Q: What does LDA give for the (110) surface plane of B2 TiRu (10.8 Å thick film)?
A: The density of states within about 0.2 eV of the Fermi level is 0.696 states/eV per atom.

Task: estimate the PBEsol result for Ti substituting for Al (site 1 of 2) in InYAl2N4 [P3m1] (under +3% of biaxial strain in the (0001) plane (on the ordered crystal's own axes), 1 in 8) (remark: doubtful: the moment doesn't fit the electron count, so bands are partly filled on this k-mesh).
Answer: net spin moment of the cell 0.556 μB and largest spin moment on one atom 0.154 μB

Q: What does vdW-DF-C09 give for a two-dimensional crystal of Sb4S2SeTe3 [Cm, #8] (1L) (remark: doubtful)?
A: The electron affinity is 5.12 eV.

Q: What does HSE06 give for a neutral H interstitial defect (H_i) in La8As3PSe4 [R-3m, #166] (32-atom supercell, referenced to the pure elements) (remark: doubtful: it includes the strain energy of another functional's geometry)?
A: The formation energy is 0.03 eV.

Q: What does r2SCAN give for the (100) surface plane of HfV2P [Cmcm, #63] (5.0 Å thick film)?
A: The surface energy is 2.77 J/m2.

Task: estimate the PBEsol result for a film with its surfaces parallel to the (10-10) planes of CaAuSb (approx. thickness 8 Å, Ag instead of the outermost Au).
Answer: mean distance to the nearest neighbour 2.831 Å, height between the outermost atoms 6.721 Å and distance from a replaced site to the nearest atom of the rest of the film 2.682 Å

Task: estimate the PET-OMAD-S+D3(BJ) (machine-learned potential) result for substitutional Ag on the Mg site (AgMg) (site 2 of 2) in Mg2Zn5S7 [R3m, #160] (on 1 of 6 sublattice sites).
Answer: substitution energy 3.39 eV

Q: What does r2SCAN give for MgAu5Cu4 [P4/mmm, #123]?
A: The lattice constant a is 3.203 Å and the lattice constant c is 14.69 Å.